When rhombohedral VRhGa2 in R-3m, #166 is calculated with r2SCAN, the formation energy per atom is -0.44 eV per atom.
We ran r2SCAN+rVV10 on tetragonal RbScO2 in I-42d, #122 and found that its formation energy per atom is -2.95 eV per atom.
When tetragonal TiCr2In in P4/nmm, #129 is calculated with r2SCAN, the formation energy per atom is 0.00 eV per atom.
When orthorhombic Mg2Ni2AlRuO8 in Cmm2, #35 is calculated with r2SCAN+U, the formation energy per atom is -2.08 eV per atom.
We ran r2SCAN+rVV10 on WMo2O7 in P21/c and found that its formation energy per atom is -2.21 eV per atom.
We ran r2SCAN on BaFeSn in P4/nmm and found that its formation energy per atom is -0.23 eV per atom.
We ran r2SCAN+U on triclinic Lu2NiO4 in P-1, #2 and found that its formation energy per atom is -3.08 eV per atom.
When Pr2Co2O7 in Fd-3m is calculated with r2SCAN+U, the formation energy per atom is -2.08 eV per atom.
We ran r2SCAN on orthorhombic Ge2Si in Imma, #74 and found that its formation energy per atom is 0.01 eV per atom.
When triclinic Sr2RuIO6 in P-1, #2 is calculated with r2SCAN, the formation energy per atom is -1.83 eV per atom.
When triclinic InWN3 in P1, #1 is calculated with r2SCAN, the formation energy per atom is -0.24 eV per atom.
When monoclinic Nd2PdPb in P21/m, #11 is calculated with r2SCAN, the formation energy per atom is -0.79 eV per atom.
We ran r2SCAN on orthorhombic HfCrSn2 in Immm, #71 and found that its formation energy per atom is -0.13 eV per atom.
We ran r2SCAN on tetragonal YRhZnSi in P4/nmm, #129 and found that its formation energy per atom is -0.68 eV per atom.
When monoclinic Zn2Sb2S5 in C2/c, #15 is calculated with r2SCAN+rVV10, the formation energy per atom is -0.55 eV per atom.
When triclinic Te2Se2O3 in P1, #1 is calculated with r2SCAN+rVV10, the formation energy per atom is -0.69 eV per atom.